Computed values

| Compound | Symmetry | Functional | 44 component of the elastic stiffness tensor in Voigt notation [GPa] | 55 component of the elastic stiffness tensor in Voigt notation [GPa] | 66 component of the elastic stiffness tensor in Voigt notation [GPa] | 15 component of the elastic stiffness tensor in Voigt notation [GPa] | 25 component of the elastic stiffness tensor in Voigt notation [GPa] | 35 component of the elastic stiffness tensor in Voigt notation [GPa] |
|---|---|---|---|---|---|---|---|---|
| Ca₂SiO₄ | #11 | r2SCAN | 25.0 | 54.6 | 18.6 | -33.6 | -0.1 | -15.6 |